First-principles data

Q: What does EAM (force field) give for AgPt4 (No. 2)?
A: The volume is 15.1 Å³/atom.

Task: estimate the SevenNet-l3i5+D3(BJ) (machine-learned potential) result for neutral fluorine in an interstitial position in alpha-quartz GeO2 (No. 154) (Ge-rich environment, 27 atoms per supercell).
Answer: defect formation energy 0.12 eV